DFT results

| Formula | Space group | System | Theory | Remark | Result | experiment |
|---|---|---|---|---|---|---|
| B1 zinc telluride | - | - | N12-SX | - | calculated VBM–CBM gap 0.00 eV | ZnTe (cubic, F-43m): band gap = 2.25 eV (300 K) |
| ordered Hf0.5Zr0.5NbGa | P4/nmm, #129 | - | LDA | - | mean density of states in a window of roughly ±0.4 eV centred on EF 0.776 states/eV per atom | - |
| TiAl2 | I41/amd | at 10 GPa | SOGGA | - | mean density of states in a window of roughly ±0.4 eV centred on EF 0.418 states/eV per atom | - |
| Rb2AgHoF6 | P4/mmm, #123 | - | r2SCAN | doubtful: it includes the strain energy of another functional's geometry | ΔHf -3.15 eV per atom | - |
| Pt2NiPdGe2 | P-4m2 | - | MACE-MPA-0 (machine-learned potential) | - | second-order elastic constant C11 190.9 GPa; second-order elastic constant C12 158.4 GPa; second-order elastic constant C13 144.3 GPa; second-order elastic constant C33 267.1 GPa; second-order elastic constant C44 -98.74 GPa | - |
| Mg2PbO4 | C2/m | - | PBEsol | - | frequency of the lowest Γ-point optical mode (negative values denote imaginary frequencies) 94.30 cm-1; mean electronic dielectric constant ε∞ 4.696; threshold energy for strong absorption (10 per micrometer) 2.573 eV; reflectance R at λ = 589 nm 18.04 %; RI at 589 nm 2.436; optical extinction coefficient at a wavelength of 589 nm 0.290 | - |
| ordered Ba0.5Ca0.5Cu4P2 | C2/m, #12 | - | r2SCAN | - | volume 16.4 Å³ per atom | - |
| CdV2O4 | Cmcm, #63 | - | PBEsol+DMFT | not the ground state | largest local d moment surviving at long times in the paramagnet 0.985 Bohr magnetons; max. d-shell μ_inst 1.826 Bohr magnetons; mass enhancement m*/m 2.622 | - |
| LaYCo | Immm, #71 | - | PET-OMat-S (machine-learned potential) | without LO-TO splitting | highest phonon wavenumber at q = 0 (without LO–TO splitting) 174 cm-1 | - |
| Ta7Ir | Im-3m | - | PET-OMat-S (machine-learned potential) | - | isotropic aggregate VP 4.148 km/s; transverse sound velocity vt of the polycrystalline aggregate 1.899 km/s; θD from the mean sound velocity 245.1 K | - |
| ZrFeRhIn | F-43m, #216 | - | MACE-MPA-0 (machine-learned potential) | - | frequency of the lowest Γ-point optical mode (negative values denote imaginary frequencies) 154.4 cm-1 | - |
| cadmium sulfide (CdS) | R3m, #160 | - | r2SCAN | - | direction-averaged hole mass mh (harmonic mean) 0.380 mₑ | CdS (phase not stated): hole mass = 0.8 m_e (weighted average) |
| ordered Sn0.25Ge0.25Si0.5O2 | Pm, #6 | on the lattice of TiGeSi2O8 | evGW0@PBEsol | - | calculated smallest direct gap 5.644 eV | - |
| Mg4RhCu2Ag | R-3m, #166 | - | r2SCAN | - | density 5.743 g/cm3; average nearest-neighbor distance 2.668 Å; a-axis lattice constant 4.440 Å; c lattice constant 22.10 Å; mean distance between the copper site and the 14 closest atoms 2.915 Å | - |
| Al2Se3S2 | Cm | +2% uniaxial strain along [010], other dimensions held | HSE06 | - | conduction-band effective mass 0.63 mₑ | - |
| Cs2NaCoC6N6 | Fm-3m, #225 | +2.4% biaxial strain in the (001) plane | DD-r2SCANH | - | calculated VBM–CBM gap 9.74 eV | - |